When Zn3NiRh2 (P4/mmm, no. 123) is calculated with optB88-vdW, the density of states within about 0.4 eV of the Fermi level is 0.634 states/eV per atom.

When Rh4CoAl5 (P4/mmm) is calculated with hybrid DFT (HSE06) (remark: doubtful: it includes the strain energy of another functional's geometry), the energy of formation is -1.21 eV/atom.

When Au5Ba2Sb2As (P-4m2, no. 115) is calculated with DFT (r2SCAN), the density is 10.01 g/cm³, the mean distance to the nearest neighbour is 2.897 Å, the lattice constant a is 5.156 Å, the lattice constant c is 9.851 Å, the mean distance from As to its 4 nearest neighbours is 2.798 Å and the mean distance from Sb to its 4 nearest neighbours is 2.772 Å.

When MoV7 (R-3m, no. 166) is calculated with hybrid DFT (HSE06) (remark: doubtful: it relaxed to a cell whose proportions differ from the given one's by over 8%), the density of states within about 0.4 eV of the Fermi level is 0.981 states/eV per atom.